First-principles data

## bare C54-phase TiSi2(001), surface Ti atom (bonded to H and 7 Si, and to B of the adsorbate; level with the adsorbate-free surface's top heavy atom) beside intact adsorbed BH3, coverage 0.64 per nm²
PBEsol ΔSCF on r2SCAN+rVV10 geometries results
remark: its lab check passed, but had no case like this; the thin slab distorts; the surface is metastable, as it has a lower form; its calibration, in a metal, may not carry over; a bond of the surface opens
Ti 2p3/2 binding energy (referenced to the Fermi level, calibrated to one measured line): 453.86 eV

## bare (101) surface of anatase TiO2, surface Ti atom (bonded to 5 O, and to F of the adsorbate; 0.7 Å below the adsorbate-free surface's top heavy atom; one of 2 alike) beside intact adsorbed ClF3, coverage 0.86 per nm²
HSE06 ΔSCF on r2SCAN+rVV10 geometries results
remark: its lab check passed, but had no case like this; its calibration, in a metal, may not carry over; at best metastable, as a reacted form is lower; less sure for a transition metal in a compound
EB(Ti 2p3/2) (adsorbate-free surface E_vac = 0, calibrated to one experimental line): 463.67 eV